Simulation summary

HSE06 on r2SCAN geometries run on low-density non-crystalline InGaZnO4 (mass density 5.53 g/cm³), O atom (bonded to 1 In, 1 Ga and 1 Zn; 2.74 Å from the defect) at an O vacancy (charge 0; the missing O was bonded to 1 In, 1 Ga and 2 Zn; nearest metals Ga at 1.6 Å, Zn at 1.8 Å, In at 2.2 Å, Zn at 2.6 Å and Ga at 3.5 Å) (remark: such values missed their lab check; a learned potential made the glass; the sign means little, as η is near 1) finished: oxygen-17 quadrupolar coupling C_Q = 4.54 MHz